DFT results

PBEsol predicts that CdInSbSe in R3m, No. 160 has an elastic modulus C44 of 15.50 GPa, a Poisson's ratio (Hill) of 0.325, a polycrystalline longitudinal elastic wave velocity vl of 3.504 km/s, a transverse wave speed cT in a polycrystalline solid of 1.783 km/s and a θD from the mean sound velocity of 188.3 K.

PET-MAD-S 1.6 (machine-learned potential) predicts that ScZn2 in P6/mmm, No. 191 has an elastic modulus C44 of 39.80 GPa, a Poisson's ratio (Hill) of 0.243, a polycrystalline longitudinal elastic wave velocity vl of 4.904 km/s, a transverse wave speed cT in a polycrystalline solid of 2.857 km/s and a θD from the mean sound velocity of 366.4 K.

MACE-MPA-0 (machine-learned potential) gives BaCu2B2 in I4/mmm, No. 139 an elastic modulus C44 of 27.18 GPa, a Poisson's ratio (Hill) of 0.320, a polycrystalline longitudinal elastic wave velocity vl of 4.294 km/s, a transverse wave speed cT in a polycrystalline solid of 2.210 km/s and a θD from the mean sound velocity of 288.7 K.

SevenNet-l3i5 (machine-learned potential) gives LaAu2AgAl2 in P-3m1 an elastic modulus C44 of 18.68 GPa, a Poisson's ratio (Hill) of 0.382, a polycrystalline longitudinal elastic wave velocity vl of 3.364 km/s, a transverse wave speed cT in a polycrystalline solid of 1.471 km/s and a θD from the mean sound velocity of 179.8 K.

PET-OMAD-S (machine-learned potential) gives MgNi2Al in P4/mmm, No. 123 an elastic modulus C44 of 93.34 GPa, a Poisson's ratio (Hill) of 0.335, a polycrystalline longitudinal elastic wave velocity vl of 5.808 km/s, a transverse wave speed cT in a polycrystalline solid of 2.894 km/s and a θD from the mean sound velocity of 416.2 K.

PET-MAD-S 1.6 (machine-learned potential) predicts that FrKF2 in R-3m has an elastic modulus C44 of 12.22 GPa, a Poisson's ratio (Hill) of 0.327, a polycrystalline longitudinal elastic wave velocity vl of 2.865 km/s, a transverse wave speed cT in a polycrystalline solid of 1.454 km/s and a θD from the mean sound velocity of 167.0 K.

SevenNet-l3i5 (machine-learned potential) gives Sr2Cu3Ge in R-3m, No. 166 an elastic modulus C44 of 16.23 GPa, a Poisson's ratio (Hill) of 0.325, a polycrystalline longitudinal elastic wave velocity vl of 3.537 km/s, a transverse wave speed cT in a polycrystalline solid of 1.802 km/s and a θD from the mean sound velocity of 221.2 K.

MACE-MPA-0 (machine-learned potential) predicts that GePb3 in I-42d, No. 122 has an elastic modulus C44 of 8.87 GPa, a Poisson's ratio (Hill) of 0.398, a polycrystalline longitudinal elastic wave velocity vl of 2.196 km/s, a transverse wave speed cT in a polycrystalline solid of 0.904 km/s and a θD from the mean sound velocity of 91.26 K.

PBEsol gives ScNiCuAl in F-43m an elastic modulus C44 of 66.39 GPa, a Poisson's ratio (Hill) of 0.320, a polycrystalline longitudinal elastic wave velocity vl of 5.916 km/s, a transverse wave speed cT in a polycrystalline solid of 3.047 km/s and a θD from the mean sound velocity of 422.5 K.

PET-OMAD-S (machine-learned potential) predicts that In2GaPSb2 in I-4m2, No. 119 has an elastic modulus C44 of 32.51 GPa, a Poisson's ratio (Hill) of 0.289, an empirical-model Hv of 3.720 GPa, a polycrystalline longitudinal elastic wave velocity vl of 3.914 km/s, a transverse wave speed cT in a polycrystalline solid of 2.133 km/s and a θD from the mean sound velocity of 229.7 K.

SevenNet-0+D3(BJ) (machine-learned potential) predicts that CaAgSeBr in R-3m, No. 166 has an elastic modulus C44 of 14.14 GPa and a Poisson's ratio (Hill) of 0.314.

PET-OMAD-S (machine-learned potential) predicts that Au2CuSbS4 in I-42m, No. 121 has an elastic modulus C44 of 5.70 GPa, a Poisson's ratio (Hill) of 0.470, a polycrystalline longitudinal elastic wave velocity vl of 3.441 km/s, a transverse wave speed cT in a polycrystalline solid of 0.817 km/s and a θD from the mean sound velocity of 99.78 K.

SevenNet-0 (machine-learned potential) gives LaMn2AlGaB in P4mm, No. 99 an elastic modulus C44 of 49.53 GPa, a Poisson's ratio (Hill) of 0.300, a polycrystalline longitudinal elastic wave velocity vl of 5.614 km/s, a transverse wave speed cT in a polycrystalline solid of 2.999 km/s and a θD from the mean sound velocity of 396.7 K.

PBEsol predicts that MgSc2Zn in Fm-3m has an elastic modulus C44 of 63.02 GPa, an orientationally averaged unscreened plasma frequency of 2.973 eV, a bulk resistivity × MFP, directional mean of 15.16 10⁻¹⁶ Ω m², a Poisson's ratio (Hill) of 0.251, a polycrystalline longitudinal elastic wave velocity vl of 5.561 km/s and a transverse wave speed cT in a polycrystalline solid of 3.208 km/s.

HSE06 gives Ba3Au2Cd2As4 in P-3m1 an elastic modulus C44 of 28.16 GPa, a Poisson's ratio (Hill) of 0.242, a polycrystalline longitudinal elastic wave velocity vl of 3.643 km/s, a transverse wave speed cT in a polycrystalline solid of 2.125 km/s and a θD from the mean sound velocity of 232.2 K.

PET-OMat-S (machine-learned potential) predicts that MgHg2Zn2Te5 in R3m has an elastic modulus C44 of 13.31 GPa, a Poisson's ratio (Hill) of 0.318, a polycrystalline longitudinal elastic wave velocity vl of 3.084 km/s, a transverse wave speed cT in a polycrystalline solid of 1.595 km/s and a θD from the mean sound velocity of 165.0 K.

PET-OMat-S (machine-learned potential) predicts that Au2NiGa in P4/mmm, No. 123 has an elastic modulus C44 of 45.64 GPa, a Poisson's ratio (Hill) of 0.399, a polycrystalline longitudinal elastic wave velocity vl of 3.546 km/s, a transverse wave speed cT in a polycrystalline solid of 1.454 km/s and a θD from the mean sound velocity of 196.8 K.

PET-OMat-S (machine-learned potential) predicts that Pd5AgS in P4/mmm, No. 123 has an elastic modulus C44 of 28.78 GPa, a Poisson's ratio (Hill) of 0.379, a polycrystalline longitudinal elastic wave velocity vl of 4.309 km/s, a transverse wave speed cT in a polycrystalline solid of 1.904 km/s and a θD from the mean sound velocity of 254.8 K.

PET-OMAD-S+D3(BJ) (machine-learned potential) predicts that ZrGe2N4 in R3m, No. 160 has an elastic modulus C44 of 93.81 GPa, a Poisson's ratio (Hill) of 0.298, a polycrystalline longitudinal elastic wave velocity vl of 7.268 km/s, a transverse wave speed cT in a polycrystalline solid of 3.901 km/s and a θD from the mean sound velocity of 581.5 K.

MACE-MPA-0 (machine-learned potential) gives CaCo2SiSn in I4mm, No. 107 an elastic modulus C44 of 55.94 GPa, a Poisson's ratio (Hill) of 0.302, a polycrystalline longitudinal elastic wave velocity vl of 5.361 km/s, a transverse wave speed cT in a polycrystalline solid of 2.856 km/s and a θD from the mean sound velocity of 368.4 K.

PET-MAD-S 1.6 (machine-learned potential) gives Li3BiS4 in I-42m, No. 121 an elastic modulus C44 of 20.13 GPa, a maximum zone-centre phonon frequency ω_max of the modelled cell of 380.9 1/cm, a Poisson's ratio (Hill) of 0.312, a polycrystalline longitudinal elastic wave velocity vl of 3.797 km/s, a transverse wave speed cT in a polycrystalline solid of 1.985 km/s and a θD from the mean sound velocity of 234.1 K.

PBEsol gives CsRb2TaTe4 in I-42m, No. 121 an elastic modulus C44 of -2.59 GPa.

PBEsol gives In4BPSb4 in R3m, No. 160 an elastic modulus C44 of 21.64 GPa, a Poisson's ratio (Hill) of 0.309, an empirical-model Hv of 3.367 GPa, a polycrystalline longitudinal elastic wave velocity vl of 3.793 km/s, a transverse wave speed cT in a polycrystalline solid of 1.994 km/s and a θD from the mean sound velocity of 215.4 K.

PBEsol predicts that HfTa3C2N2 in P3m1, No. 156 has an elastic modulus C44 of 154.4 GPa, a Poisson's ratio (Hill) of 0.262, a polycrystalline longitudinal elastic wave velocity vl of 6.149 km/s, a transverse wave speed cT in a polycrystalline solid of 3.491 km/s and a θD from the mean sound velocity of 513.6 K.